DFT results

Y2Ir3Ga (space group R-3m) / DFT-PBEsol / density of states within about 0.4 eV of the Fermi level: 0.648 states/eV per atom
B2NP(110) slab (space group Pmc21), 7.5 Å film / PBEsol+D3(BJ) (remark: doubtful: it includes the strain energy of another functional's geometry) / surface energy: 1.1 J/m²
HfZr3S8 (space group R-3m), sheet, 1 layer / HSE06+D3 / ionization potential: 7.1 eV
A15 Mo3Pt (space group Pm-3n), Li atom occupying a Pt lattice site (Li_Pt), 1 in 8 / PET-OMat-S (machine-learned potential) / substitution energy: 1.7 eV
HfSeTe (space group Cm) / vdW-DF-cx / density of states within about 0.4 eV of the Fermi level: 0.196 states/eV per atom
LiSc2NbO6 (space group R3) / hybrid DFT (HSE06) / lattice constant a: 5.271 Å / lattice constant c: 14.41 Å
Cs2PbSn2Te4(010) slab (space group C2/m), 8.8 Å film / DFT (r2SCAN) / electron affinity: 3.5 eV
β-uranium disilicide(11-20) slab, 6.0 Å film / PBEsol+SOC (remark: doubtful: differences from other cells or methods may come from unequal k-meshes, smearings or other settings) / surface energy: 1.6 J/m²